Simulation summary

formula	case	theory	remark	isotropic ¹¹B hyperfine coupling constant [MHz]	A_dip(¹¹B) (A∥ = A_iso + 2A_dip) [MHz]
c-BN	B-on-N antisite (B_N), charge -1, spin 1/2, about C3v symmetry, nucleus: B with 4 B at 1.60 to 1.73 Å, part of the defect and with the most spin	HSE06	in a test radical the isotropic part was over 25% off the all-electron value	1.56	32.2